Simulation summary

[r2SCAN+rVV10 with HSE06 band edges] fcc Ag (110)/monoclinic ZrS3 (001) Schottky contact (remark: this method failed a lab check: a barrier's change between two metals on one substrate): Φ_Bn = 0.209 eV, Φ_Bp = 1.76 eV
[r2SCAN+rVV10 with HSE06 band edges] Fm-3m Au(111) on P-31m CaSb2O6(11-20) (remark: this method failed a lab check: a barrier's change between two metals on one substrate): Φ_Bn = 1.94 eV, Φ_Bp = 2.86 eV
[r2SCAN+rVV10 with HSE06 band edges] cubic ScSe (100)/rhombohedral CaPtF6 (11-20) Schottky contact (remark: this method failed a lab check: a barrier's change between two metals on one substrate): Φ_Bn = 1.28 eV, Φ_Bp = 3.37 eV
[r2SCAN+rVV10 with HSE06 band edges] fcc Pt (111)/orthorhombic LiB3O5 (100) Schottky contact (remark: this method failed a lab check: a barrier's change between two metals on one substrate): Φ_Bn = 3.32 eV, Φ_Bp = 5.10 eV
[r2SCAN+rVV10 with HSE06 band edges] hexagonal Nb2AlC (0001)/α-SrTa2O6 (100) Schottky contact (remark: this method failed a lab check: a barrier's change between two metals on one substrate): Φ_Bn = 0.608 eV, Φ_Bp = 4.20 eV
[r2SCAN+rVV10 with HSE06 band edges] orthorhombic PtSi (101)/cubic SrTiO3 (110) Schottky contact (remark: this method failed a lab check: a barrier's change between two metals on one substrate): Φ_Bn = 0.203 eV, Φ_Bp = 3.13 eV
[r2SCAN+rVV10 with HSE06 band edges] fluorite-type PtIn2 (111)/orthorhombic InSbS3 (001) Schottky contact (remark: this method failed a lab check: a barrier's change between two metals on one substrate): Φ_Bn = 0.0752 eV, Φ_Bp = 2.08 eV
[r2SCAN+rVV10 with HSE06 band edges] single-layer TiS3 in contact with Zr (10-10) (remark: the sheet didn't stay whole; this method failed a lab check: a barrier's change between two contacts, against spectra): Φ_Bn = -0.105 eV, Φ_Bp = 1.22 eV